| formula | symmetry | system | method | remark | result |
|---|---|---|---|---|---|
| monoclinic In3SbS6 | P21/m | Si_{Sb}, 1 of 4 replaced | DFT-HSE06 | - | calculated largest spacing between adjacent energy levels near the Fermi level 1.440 eV; calculated E_LUMO − E_HOMO 1.440 eV; total magnetic moment per cell 1 μB; largest local magnetic moment (spin contribution) 0.276 μB |
| FeCo2Ni2 | R3m | (11-20) surface, 3.7 Å film | DFT (LDA) | doubtful: it includes the strain energy of another functional's geometry | γ_surf 3.26 J m-2 |
| triclinic SnSiGe2 | P1 | - | DFT-PBEsol | - | calculated E_LUMO − E_HOMO 0.036 eV |
| tetragonal Nb5Mn4Ru intermetallic | P4/mmm | Ni_{Ru}, 1 of 4 replaced | DFT-PBEsol | - | near-Fermi-level density of states (DOS, window half-width ≈ 0.4 eV) 0.686 states/eV per atom; spin polarisation near the Fermi level -0.05 %; total magnetic moment per cell 0.181 μB; largest local magnetic moment (spin contribution) 0.073 μB |
| rhombohedral cadmium mercury telluride (Cd6HgTe7) | R3m | Vac_{Cd}^{0} (site 5 of 6), vs. pure elements, 42 atoms/cell | DFT-r2SCAN | - | ΔE_f 2.91 eV |
| monoclinic Ga2AlAsSb2 | Pm | Mg_{Ga} (site 1 of 4), 1 of 8 replaced | DFT-r2SCAN | - | energy of substitution 0.57 eV |
| tetragonal Li2BrI | I-42d | - | DFT (LDA) | - | single-crystal elastic constant C13 17.80 GPa; single-crystal elastic constant C33 24.47 GPa; single-crystal elastic constant C44 7.43 GPa; Poisson's ratio (Voigt–Reuss–Hill average) 0.381; longitudinal acoustic velocity (polycrystalline average) 2.797 km/s; transverse acoustic velocity v_T in polycrystalline form 1.225 km/s |
| tetragonal V4MoPt5 intermetallic | P4/mmm | Au_{Pt} (site 2 of 3), with 20% gold | DFT-r2SCAN | - | lattice constant a 2.696 angstrom; lattice parameter c 19.88 angstrom; avg. dopant–NN distance (12 neighbors) 2.810 angstrom; ΔV/V (per-atom volumes) 1.556 % |
| D022 VPd3 | - | - | DFT-PBEsol | not the ground state | near-Fermi-level density of states (DOS, window half-width ≈ 0.2 eV) 0.837 states/eV per atom; average Fermi velocity 2.919 10⁵ m/s; spin polarisation near the Fermi level 21.63 %; largest local magnetic moment (spin contribution) 0.359 μB |
| monoclinic hafnium titanium vanadium selenide (HfTiVSe6) | Cm | - | HISS | - | largest local magnetic moment (spin contribution) 1.830 μB |
| tetragonal Ca2SeTe | P4/mmm | Vac_{Ca}^{0} (next to 2 Se and 4 Te), 32-atom supercell | rev-vdW-DF2 | doubtful | total magnetic moment per cell 0.001 μB |
| monoclinic W3S4Te2 | Cm | Mo_{W} (next to 5 S and 1 Te), 1 of 9 replaced | DFT (LDA) | doubtful: it includes the strain energy of another functional's geometry | energy of substitution -0.32 eV |
| Ba2BiTaO6 | R-3 | Ru substituting for Ta, 1 in 4 | DFT-PBEsol | - | total magnetic moment per cell 3 μB; largest local magnetic moment (spin contribution) 1.670 μB |
| monoclinic LaRuSn intermetallic | C2/m | Vac_{La}^{0}, vs. pure elements, 36 atoms/cell | rev-vdW-DF2 | doubtful: it includes the strain energy of another functional's geometry | ΔE_f 4.28 eV |
| orthorhombic Cr2CO | Cmcm | - | SevenNet-l3i5 (machine-learned potential) | - | cell volume per atom 10.4 Å3/atom |
| AgHg2AlTe4 | I-42m | Ga substituting for Hg, 1 in 8 | r2SCAN+D4 | doubtful: it includes the strain energy of another functional's geometry | energy of substitution 0.10 eV |
| Ta5Mo2 | R-3m | (0001) surface, 19.5 Å film | HISS | - | near-Fermi-level density of states (DOS, window half-width ≈ 0.2 eV) 0.860 states/eV per atom |
| trigonal titanium tin sulfide (TiSn3S8) | P3m1 | P_{S} (site 6 of 8), 1 of 24 replaced | r2SCAN+D3(BJ)-ATM | doubtful: the moment doesn't fit the electron count, so bands are partly filled on this k-mesh | total magnetic moment per cell 0.760 μB; largest local magnetic moment (spin contribution) 0.249 μB |
| hexagonal Co6BGe2 | P-62m | Ga_{Ge}, 1 of 6 replaced | DFT-r2SCAN | - | lattice constant a 6.324 angstrom; lattice parameter c 2.775 angstrom; avg. dopant–NN distance (11 neighbors) 2.499 angstrom; ΔV/V (per-atom volumes) 0.378 % |
| Al3B4N6As | R3m | - | DFT (LDA) | doubtful: it includes the strain energy of another functional's geometry | ΔE_f -1.03 eV/atom |
| tetragonal Ni3InAl2 intermetallic | P4/mmm | (110) surface plane, slab thickness = 6.2 Å | DFT (LDA) | doubtful | near-Fermi-level density of states (DOS, window half-width ≈ 0.2 eV) 0.564 states/eV per atom |
| tetragonal Cu3Al intermetallic | I4/mmm | Pd_{Cu} (site 2 of 2), with 16.7% palladium | DFT-r2SCAN | - | lattice constant a 3.746 angstrom; lattice parameter c 7.141 angstrom; avg. dopant–NN distance (12 neighbors) 2.620 angstrom; ΔV/V (per-atom volumes) 3.950 % |
| hexagonal cobalt molybdenum phosphide (CoMoP2) | P63/mmc | Mo_{P}^{0}, vs. pure elements, 32 atoms/cell | DFT-r2SCAN | - | ΔE_f 3.41 eV |
| RhPdZnGa intermetallic | - | film with its surfaces parallel to the (110) planes, approx. thickness 8 Å, Sn instead of the outermost Ga | N12-SX | - | calculated band gap E_g 0.00 eV |